Formula	Symmetry	Case	Method	Remark	Result
HfVS2Se2	C2/m, monoclinic	2D slab, 2 layers	r2SCAN+D3(BJ)	-	calculated VBM–CBM gap 0.00 eV
Ti2TaCu6	P6/mmm	(10-10) surface, 12.6 Å film	r2SCAN+SOC	-	density of states within about 0.2 eV of the Fermi energy 0.866 states/eV per atom
(110) YScAuAg surface	F-43m, cubic	4.9 Å film	HISS	doubtful: it includes the strain energy of another functional's geometry	surface energy γ 1.07 J/m2
TiSiO4	P63mc	(10-10) surface, 4.8 Å film	HSE	-	nearest-neighbor distance averaged over all atoms 1.640 angstrom; slab thickness between the outermost nuclei 3.991 angstrom; min. internuclear distance 1.525 angstrom
Ti5Se4	I4/m	(110) surface, 6.8 Å film	r²SCAN	-	nearest-neighbor distance averaged over all atoms 2.566 angstrom; slab thickness between the outermost nuclei 4.516 angstrom; min. internuclear distance 2.539 angstrom
ZrTiSe2Te2	P2/m, monoclinic	2D slab, 3 layers	rVV10	-	energy of cleavage 0.45 J/m2
Ti5NbCo6	C2/m	-	HSE	-	density of states within about 0.4 eV of the Fermi energy 0.464 states/eV per atom
Ca5Ir3O12	P-62m	In substituting for Ir, 1 in 6	HSE	-	substitution energy E_sub -0.62 eV
Hf3ZrRh2	P4/mmm, tetragonal	-	PET-OMAD-S (machine-learned potential)	-	arithmetic mean of the Voigt and Reuss shear moduli 47.54 GPa; polycrystalline Young's modulus (Hill) 127.6 GPa; C11 188.6 GPa; C12 133.4 GPa; C13 100.3 GPa; C33 175.7 GPa
L21 TiMn2Al	-	Sn-for-Al substitution (SnAl), 1 in 8	WC	-	density of states within about 0.4 eV of the Fermi energy 0.725 states/eV per atom; electron spin polarization in an energy window around EF -77.33 %; total spin moment ms of the cell 22.65 μ_B; largest on-site spin moment 1.694 μ_B
BaNb4O6	P4/mmm, tetragonal	-	GGA-PBEsol	-	calculated VBM–CBM gap 0.00 eV
Ta5Nb2Ni6	-	(10-11)-oriented film, about 8 Å thick (on the ordered crystal's own axes), with V for the outermost Nb	HSE	-	workfunction 4.44 eV
YAg8	I4/mmm	-	GGA-PBEsol	-	atomic volume 17.9 Å3/atom
Ge8S3Se4Te	Cm, monoclinic	-	rev-vdW-DF2	-	calculated width of the largest electronic gap close to EF 0.375 eV; calculated energy gap between occupied and unoccupied states 0.375 eV
PtPd4InGe	P4/mmm, tetragonal	neutral In-on-Pd antisite defect (InPd), 28-atom cell, from the pure elements	GGA-PBEsol	-	formation enthalpy 0.20 eV
CaMg6VO8	P4/mmm, tetragonal	neutral missing Mg atom (Va_Mg) (site 2 of 3), 32-atom cell	r2SCAN-L	doubtful: the cell's symmetry or starting geometry may have kept it from a lower structure	calculated width of the largest electronic gap close to EF 0.579 eV; calculated energy gap between occupied and unoccupied states 0.000 eV
Sc5ZrAu4	P4/mmm	(110) surface, 9.4 Å film	r2SCAN+SOC	-	workfunction 3.57 eV
(100) Y2Rh2Au surface	P4/mbm, tetragonal	7.1 Å film	TM	-	workfunction 3.26 eV
(001) Y4PdNi surface	C2/c, monoclinic	7.7 Å film	AM05	doubtful: it includes the strain energy of another functional's geometry	surface energy γ 1.22 J/m2
ScPtGa	P31m, trigonal	Cd-for-Ga substitution (CdGa), 1 in 9	r2SCAN+D3(BJ)-ATM+SOC	-	density of states within about 0.4 eV of the Fermi energy 0.536 states/eV per atom
Sb4STe5	-	sheet	GGA-PBEsol	-	conduction band minimum below the vacuum level 4.34 eV
CaSnTeO6	P312, trigonal	-	rMS-RPBEl	-	electron effective mass 0.44 m₀
SiN2	Pa-3	(001) surface, 6.7 Å film	TASK	-	freestanding-film absorptance A(589 nm) 0.000 %; freestanding-film absorptance A(193 nm) 3.664 %
Rb2Cd2OSe2	C2/m, monoclinic	-	HSE	-	a 13.25 angstrom; lattice parameter b 4.310 angstrom; unit-cell parameter c 7.944 angstrom; ρ_calc 4.884 g/cc; nearest-neighbor distance averaged over all atoms 2.528 angstrom; ∠(a, c) of the conventional cell 121.3 deg